First-principles data

## L10 CoNi (P4/mmm), initial structure: P4/mmm
PBEsol results
formation energy: 0.01 eV per atom

## FePtCuNi2 (Pm), Pm site ordering, fraction of unlike pairs = 43%
MACE-MPA-0 (machine-learned potential) results
formation energy: 0.01 eV per atom

## anticotunnite Li2O
AM05 results
remark: doubtful: it includes the strain energy of another functional's geometry
formation energy: -1.77 eV per atom
experiment: Li2O (anti-fluorite, Fm-3m): formation enthalpy = -2.061 eV/atom (298 K)

## Pu2Pt2Ge (P4/mbm)
r2SCAN-L results
remark: not the ground state; doubtful: it includes the strain energy of another functional's geometry
formation energy: -0.85 eV per atom